Experimentally, TiO2 (anatase, I41/amd) at ambient pressure has a hole mass of 0.8 m_e. PBEsol+U gives TiO2 (P42/nmc) (at 8 GPa) (remark: doubtful) a harmonic average of the effective mass of holes over crystal directions of 1.141 mₑ.
DFT (LDA) predicts that ordered Ge2.5Si0.5N4 (R-3m) (-1.2% uniaxial strain along [1-100]) (remark: doubtful) has a harmonic average of the effective mass of holes over crystal directions of 0.776 mₑ.
DFT (PBEsol) predicts that GaAl6P7 (Cm) (-3% biaxial strain in the (010) plane) has a harmonic average of the effective mass of holes over crystal directions of 0.346 mₑ, an energy difference ΔE with respect to the unstrained lattice of 20.37 meV/atom and a mean in-plane stress (negative in compression) of -5.356 GPa.
DFT (PBE) gives KMgScN2 (P-4m2) (at 3 GPa) a harmonic average of the effective mass of holes over crystal directions of 1.696 mₑ.
DFT (LDA) predicts that ordered AlAs0.5Sb0.5 (R3m) has a harmonic average of the effective mass of holes over crystal directions of 0.175 mₑ, a polycrystalline shear modulus in the Voigt-Reuss-Hill approximation of 36.50 GPa, a VRH-averaged elastic modulus E of 91.85 GPa, an elastic stiffness c11 of 117.5 GPa and an elastic stiffness c12 of 38.35 GPa.
DFT (r2SCAN) gives InGa3Al2N6 (Cm) (-1% uniaxial strain along [010]) (remark: doubtful) a harmonic average of the effective mass of holes over crystal directions of 0.634 mₑ.
WC predicts that BAl2PAs2 (Imm2) has a harmonic average of the effective mass of holes over crystal directions of 0.249 mₑ.
DFT (PBEsol) gives ZrSnS4 (Pc) (remark: doubtful: the gap is so narrow that the bands may be inverted) a harmonic average of the effective mass of holes over crystal directions of 0.564 mₑ.